Calculated properties

gas-phase InH(CH3)2 + BH3 ligand-exchange product complex before dissociation into InH2(CH3) and BH2CH3, singlet spin state by ωB97X-D3(BJ) -> B-C distance (bond that the reaction forms) 1.60 Å, B-C Mayer bond order (bond that the reaction forms) 1.15
initially bare W(110), then modified (added H: 10.6 per nm²), recoil ejection of W from the surface, kick along the outward normal to the W atom, which has 10 W-W and 3 W-H bonds to the surface and lies 1.06 Å below the highest atom, 0.85 nm² cell at 0 K, one trajectory after a recoil of 11.64 eV by r2SCAN molecular dynamics -> magnetic moment within the W's atomic spheres (at 16.19 fs) 0.00 μB, magnetic moment within the W's atomic spheres (at 31.59 fs) 1.51 μB, magnetic moment within the W's atomic spheres (at 48.81 fs) 2.19 μB, magnetic moment within the W's atomic spheres (at 70.35 fs) 2.71 μB, magnetic moment within the W's atomic spheres (at 94.55 fs) 3.87 μB, magnetic moment within the W's atomic spheres (at 125.14 fs) 4.17 μB
monoclinic HfO2 (P21/c), C on O's site next to Sc on Hf's site, in its lowest form at each charge by DD-r2SCAN (remark: the spin is unsure; not checked against measurements) -> relaxation volume (charge +1, Fermi level at the valence band top) -0.3 Å³, relaxation volume (charge +1, Fermi level at the conduction band bottom) 0.9 Å³
a-InGaZnO (In:Ga:Zn = 1:4:1), O atom (bonded to 3 Ga and 1 Zn; 2.68 Å from the defect) at an O vacancy (charge +2; the missing O was bonded to 1 In, 1 Ga and 1 Zn; nearest metals Zn at 2.2 Å, In at 2.4 Å, Ga at 2.7 Å, Ga at 3.2 Å and Ga at 3.8 Å) by HSE06 on r2SCAN geometries (remark: such values missed their lab check; a learned potential made the glass) -> quadrupole coupling C_Q of ¹⁷O 2.86 MHz
alpha-aluminum oxide (R-3c, rhombohedral), nitrogen–silicon complex (N_O–Si_Al), in the q = -2 charge state by r²SCAN -> Bader charge of O (mean over 2 atoms 2.0 Å from the defect's centre) -1.70 e, Bader charge of Al (one atom 2.4 Å from the defect's centre) 2.50 e, Bader charge of Al (one atom 2.5 Å from the defect's centre) 2.49 e, Bader charge of O (mean over 2 atoms 2.6 Å from the defect's centre) -1.65 e, Bader charge of Al (one atom 2.7 Å from the defect's centre) 2.50 e, Bader charge of O (mean over 3 atoms 2.9 Å from the defect's centre) -1.69 e
HI adsorbed on Mo(110) precovered with 1.1 PhMe per nm², 1.75 nm² of surface per periodic cell by rev-vdW-DF2 -> shortest bond from adsorbate I to surface Mo 2.81 Å, I-H bond length within the adsorbate 1.78 Å
gallium(III) phosphide, tin atom occupying a phosphorus lattice site (Sn_P), charge 0, spin 1/2, about C1 symmetry, nucleus: P with 4 Ga at 2.34 to 2.37 Å, 3.91 Å from the atom with the most spin by r2SCAN on HSE06 geometries -> net spin on the atom (in its Voronoi cell) 0.057 electrons
Mg on W's site in amorphous W64B20N16, mean over sites by PBEsol on r2SCAN geometries (remark: not checked against measurements; a learned potential made the glass; some hops end in hardly any well; only 2 sites gave a value; sites were chosen for an easy hop of the host's atom) -> barrier to hop into a neighbouring W vacancy 0.23 eV, activation energy of the vacancy hop relative to W's own (barrier difference less binding) -1.05 eV
rutile titania, magnesium–vacancy complex (Mg_Ti–V_O), charge -1, spin 1/2, about C1 symmetry, nucleus: Ti with 6 O at 1.88 to 2.02 Å, 2.93 Å from the atom with the most spin by PBEsol on HSE06 geometries (remark: hardly checked against measurements for such a metal; much of the isotropic part may be the PAW potential's error; the orbital term is left out, and may be large) -> isotropic ⁴⁷Ti hyperfine coupling a 1.97 MHz
Al(CH3)3 adsorbed on Al-terminated Al3Ti(110) precovered with 10.0 Cl per nm², 1.4 nm² of surface per periodic cell by optB88-vdW//rev-vdW-DF2 (remark: the same calculation in rev-vdW-DF2 missed its lab check on clean surfaces; the surface itself rearranges; an adsorbed state may be short-lived; the layer has a lower arrangement that the search missed; may include a further rebuilding of the surface; it binds differently on the clean surface) -> change in adsorption energy from the clean surface (positive if weaker) 0.17 eV
monoclinic gallium(III) oxide, calcium–lithium complex (Ca_Ga–Li_i), charge +1, spin 1/2, on the Ga site with 6 O at a mean 2.00 Å, about C1 symmetry, nucleus: Ga with 4 O at 1.80 to 1.91 Å, 1.91 Å from the atom with the most spin by HSE (remark: the isotropic part lacks core polarization) -> isotropic ⁶⁹Ga hyperfine coupling a -71.9 MHz, axial ⁶⁹Ga hyperfine coupling b (A∥ = a + 2b) 1.86 MHz
fluorine-terminated germanium (110) with one Ge-F bond per top-layer atom, etch step (*Ge)(*GeF)2GeF + HCl(g) → (*Ge)(*GeF)GeClF + *GeHF (HCl breaking the Ge-Ge chain bond), computational cell spanning 1.36 nm² in the surface plane by RPBE//r2SCAN+rVV10 (remark: not checked against measurements; other bonds change too) -> reaction energy (from the separated reactants to the product, at the best site found) 1.33 eV
a-In-Ga-O (cation ratio In:Ga = 2:1), In atom (bonded to 6 O; 2.93 Å from the defect) at interstitial H (charge -1; as a hydroxyl; nearest metals Ga at 2.5 Å, In at 2.5 Å, In at 2.9 Å, In at 2.9 Å and Ga at 2.9 Å) by LAK on r2SCAN geometries (remark: such values missed their lab check, which had only other elements; a learned potential made the glass; metals trap two of the electrons, and in HSE06 such forms are almost never as stable as charge +1; includes a lasting rearrangement of the glass) -> quadrupole coupling C_Q of ¹¹⁵In 259 MHz
aluminum nitride, magnesium atom occupying an aluminum lattice site (Mg_Al), net magnetization 1 μB (q = 0), 0 μB (q = -1) by DD-r2SCAN -> mass-weighted displacement ΔQ between the charge states (0/-1) 1.25 amu^½ Å, largest displacement of an atom between the charge states (0/-1) 0.15 Å
bare Ta(110), ordered monolayer of the phosphonic acid C4H11O3P (R-PO(OH)2 → RPO3* + H2, R = butyl), 5.21 molecules per nm², 2 per cell by rev-vdW-DF2 -> number of gauche bonds in the tails 0 per cell, mean number of bonds to the surface 5 per molecule, mean bond length from the molecule's O to the surface's Ta 2.26 Å
protolytic elimination of HI from TaI5 + PH3 to form Ta(PH2)I4 in the gas phase by r2SCAN-D4//ωB97X-D3(BJ) (remark: the same calculation in ωB97M-V missed its lab check on transition metals' reaction enthalpies) -> reaction enthalpy at 298 K 63.0 kJ/mol
a-InGaZnO (In:Ga:Zn = 2:1:2), O atom (bonded to 3 In; 2.56 Å from the defect) at interstitial H (charge -1; as H on metal; nearest metals Zn at 1.7 Å, Zn at 1.7 Å, In at 3.2 Å, In at 3.2 Å and Zn at 3.5 Å) by LAK on r2SCAN geometries (remark: such values missed their lab check; a learned potential made the glass; usually not the lowest form at this charge) -> quadrupole coupling C_Q of ¹⁷O 5.29 MHz
monolayer h-BN, reaction NH3 → NH2* + H* (dissociative adsorption), calculated in a cell of 1.35 square nanometers by transition-state theory on r2SCAN+rVV10 (remark: this method missed its lab check on barriers) -> log10 of the rate of crossing the barrier in s⁻¹ (from the gas at 1 Torr, per free site, 100 °C) -20.2, log10 of the rate of crossing the barrier in s⁻¹ (from the gas at 1 Torr, per free site, 200 °C) -15.5, log10 of the rate of crossing the barrier in s⁻¹ (from the gas at 1 Torr, per free site, 300 °C) -12.5, log10 of the rate of crossing the barrier in s⁻¹ (from the gas at 1 Torr, per free site, 400 °C) -10.3, log10 of the rate constant of crossing the barrier in s⁻¹ (from the adsorbed state, 100 °C) -14.4, log10 of the rate constant of crossing the barrier in s⁻¹ (from the adsorbed state, 200 °C) -9.6
As vacancy near the interface of Al2O3 on As-terminated In0.5Ga0.5As(001), 3.8 Å into the In0.5Ga0.5As from interface 1, the upper As-terminated (001) face of In0.5Ga0.5As against Al2O3, at a site bonded to 2 Ga + 2 In, Fermi level at the VBM of In0.5Ga0.5As, against grey As by HISS (remark: one site in one model; includes a wider rearrangement of the stack; not converged with the cell's size; not checked against measurements) -> formation energy (charge -1) 3.63 eV, formation energy (charge -2) 4.62 eV
polar orthorhombic (Pca21) Hf0.5Zr0.5O2 with Al on 6.25% of the cation sites and Ta on 6.25% of the cation sites, clamped to the polar phase's (001) plane at -2% biaxial strain, in its own lowest orientation, one quasi-random Hf14Zr14Al2Ta2O64 cell by r2SCAN+rVV10 -> volume per cation site 33.18 Å³, mean in-plane stress (positive if tensile) 0.7 GPa
(CH3)3CN adsorbed on the N-precovered (7.3 nm⁻²), Si-terminated (112) surface of tetragonal MoSi2, 1.24 nm² of surface per periodic cell by rev-vdW-DF2 (remark: the surface itself rearranges; an adsorbed state may be short-lived; the layer has a lower arrangement that the search missed; may include a further rebuilding of the surface) -> work function change on adsorption -0.72 eV
a free-standing (010) film of 6 cation layers cut from polar orthorhombic (Pca21) HfO2, polar axis c, 2×1 cell, bare, doped with 1 Al for Hf and 1 interstitial H per 53 Å² cell, dopants in the second cation layer at the face with the higher vacuum level before doping by r2SCAN+rVV10 (remark: not checked against measurements) -> mean change on doping in the bond vectors of cation layer 1 (counted from the face with the higher vacuum level before doping) 0.11 Å, mean change on doping in the bond vectors of cation layer 2 (counted from the face with the higher vacuum level before doping) 0.25 Å, mean change on doping in the bond vectors of cation layer 3 (counted from the face with the higher vacuum level before doping) 0.59 Å, mean change on doping in the bond vectors of cation layer 4 (counted from the face with the higher vacuum level before doping) 0.08 Å, mean change on doping in the bond vectors of cation layer 5 (counted from the face with the higher vacuum level before doping) 0.04 Å, mean change on doping in the bond vectors of cation layer 6 (counted from the face with the higher vacuum level before doping) 0.02 Å
bilayer model 2 of a-SiO2 on top of a-InGaZnO4, N on O's site with added H (charge +6; 0.2 Å into the amorphous InGaZnO4 from the interface; nearest its centre are O at 1.4 Å, O at 1.9 Å and N at 1.9 Å) in a stack by PBEsol on HSE06 geometries (remark: atoms' shifts narrowly missed their lab check; one small model of the interface; includes a wider rearrangement of the stack; an unsure alignment) -> initial-state O 1s binding-energy shift caused by the defect (one atom 1.4 Å from the defect's centre) 3.48 eV, initial-state O 1s binding-energy shift caused by the defect (one atom 1.9 Å from the defect's centre) 2.33 eV, initial-state Si 2p binding-energy shift caused by the defect (one atom 2.2 Å from the defect's centre) 1.42 eV, initial-state O 1s binding-energy shift caused by the defect (one atom 2.4 Å from the defect's centre, the lower in value of 2 sorts there) 1.23 eV, initial-state O 1s binding-energy shift caused by the defect (one atom 2.4 Å from the defect's centre, the higher in value of 2 sorts there) 1.43 eV, initial-state Zn 2p binding-energy shift caused by the defect (one atom 2.5 Å from the defect's centre) 1.42 eV
surface reaction CH3F* → CH3* + F* over θ-CuAl2(101) (Al/Cu termination) by harmonic transition-state theory on RPBE//rev-vdW-DF2 -> log10 of the forward rate constant in s⁻¹ (200 °C) 7.8, log10 of the forward rate constant in s⁻¹ (300 °C) 8.7, log10 of the forward rate constant in s⁻¹ (400 °C) 9.2, log10 of the backward rate constant in s⁻¹ (300 °C, per site at unit coverages) -9.0, log10 of the reaction probability per collision from the gas (300 °C) -6.2